compound & space group & case & functional & result \\
\hline
Nb & Im-3m & Cr migration by the interstitial mechanism & DFT (r2SCAN) & Bader charge of Cr (at the transition state) -0.65 e; magnetic moment of Cr (at the transition state) 0 μB; relaxation volume (at the transition state) 18.5 Å³; shortest Cr-Nb distance (at the transition state) 2.14 Å \\
orthorhombic TiSi2 & #63 & Cr diffusion by exchange with a vacancy, on Ti's site, paired with a vacancy of Ti, axes a < c < b & DFT (r2SCAN) & Bader charge of Cr (at the transition state) 0.60 e; magnetic moment of Cr (at the transition state) 1.91 μB; relaxation volume (at the transition state) 0.6 Å³; shortest Cr-Si distance (at the transition state) 2.49 Å; shortest Cr-Ti distance (at the transition state) 3.03 Å \\